r2SCAN+rVV10 with HSE06 band edges run on wurtzite cadmium(II) selenide (#186), Cd-site Ir (Ir(Cd)) (remark: a charge may not be stable) finished: highest stable charge q = 2 e
HSE06 run on zinc-blende BP (F-43m), interstitial Pt (remark: a lower state may be missing; a further charge may be stable; a charge may not be stable; this method missed its lab check) finished: highest stable charge q = 2 e
r2SCAN with HSE06 band edges run on hexagonal La2O3 (P-3m1), Al on La's site (remark: the carriers may be the host's own; a charge may not be stable; a further charge may be stable) finished: highest stable charge q = 2 e
r2SCAN with HSE06 band edges run on magnesium aluminium oxide spinel (#227), Al-site Zr (Zr(Al)) (remark: this method missed its lab check) finished: highest stable charge q = 1 e, lowest stable defect charge state = -1 e